Simulation summary

Q: What does r2SCAN meta-GGA give for a substrate-free layer, 3.11 nm thick, parallel to the (111) plane of Ir [Fm-3m] (14 atomic layers, with 7.8 O atoms/nm² adsorbed in an ordered layer on the top face)?
A: The DOS at EF per conductor atom is 0.949 states/(eV atom).

Q: What does r2SCAN on r2SCAN+rVV10 geometries give for the reaction Si-C + NH3 → Si-NH2 + H-C of one molecule with one Si-C bond in Si32C16O48H32 supercell representing OSG (SiCOH) with one CH2 bridge per three oxygen bridges (at one 1.87 Å bond picked as typical, with the attacked Si bonded to 2 O and 2 C, and the leaving C to 2 H and 2 Si at angles of 108°, 108° and 120° to the bond) (remark: the same calculation in r2SCAN+rVV10 missed its lab check on reaction energies; the glass is a bond-switching model)?
A: The ΔEr with respect to the isolated gas molecule and the empty glass host (exothermic if < 0) is 0.59 eV.

Q: What does rev-vdW-DF2//r2SCAN+rVV10 give for bis(ethylcyclopentadienyl)ruthenium adsorbed on a full inhibitor layer of (dimethylamino)trimethylsilane (bound by SiMe3(NMe2) + H* → SiC3H9* + C2H7N; 2.5 per nm²) on OH-terminated α-cristobalite SiO2(101) (single silanols, 4.9 OH/nm²) (1.63 nm² cell) (remark: not checked against measurements)?
A: The molecular adsorption energy, E(surface + molecule) − E(surface) − E(molecule) is -0.55 eV.

Task: estimate the DLPNO-CCSD(T)/CBS//B3LYP-D4 plus ωB97M-V/SMD solvation result for the aqueous-phase hydrolysis of the Ge-Si linkage by water in the GeH3-SiH3 cluster representing SiGe (3 further explicit waters, in pure water, direct path with no adduct) (remark: this method missed its lab check; in ωB97M-V/SMD it lies below a neighboring minimum, so is no barrier from that side).
Answer: ΔG(TS2, 2 H transfers) vs. separated reactants at 25 °C 193.9 kJ/mol

Q: What does PBE0-D3(BJ)//ωB97X-D3(BJ) give for the gas-phase dissociative ionization e⁻ + MoCp2(OMe)2 → MoCp2(OMe)⁺ + OCH3 + 2 e⁻ (remark: not checked against measurements)?
A: The thermodynamic threshold energy at 0 K is 7.70 eV.

Q: What does r2SCAN+rVV10 give for a 3-atom Co cluster on Si(111), with one CH3 on each top Si atom (lowest form found, unreacted with the surface) (remark: this method missed its lab check; may include a change of the surface itself; an atom lies within the surface; the flat form isn't level)?
A: The binding energy per atom relative to free atoms (positive = bound) is 3.25 eV.

Q: What does r2SCAN+rVV10//rev-vdW-DF2 give for the reaction Rh(C2H4)2(acac)* → Rh(CH3C(O)CHC(CH2)O)(C2H4)2* + H* on Rh(111) (acac: acetylacetonate) (remark: the same calculation in rev-vdW-DF2 missed its lab check; it probably has a faster way to split; the slab's lower magnetic state isn't used)?
A: The activation energy (Ea) relative to the adsorbed reactant state is 0.39 eV and the TS energy vs. gas-phase reactant is -2.73 eV.

Task: estimate the r2SCAN+rVV10 result for the reaction O-H* + Ru(EtCp)2 → O-Ru(EtCp)* + EtCpH (Ru(EtCp)2 = bis(ethylcyclopentadienyl)ruthenium) on amorphous Ta2O5 with 4.7 OH per nm² (1.27 nm² cell) (remark: one patch of a glass that a learned potential made; the slab has a lower form).
Answer: ZPE contribution to the energy of the transition state measured from the separated reactants 0.03 eV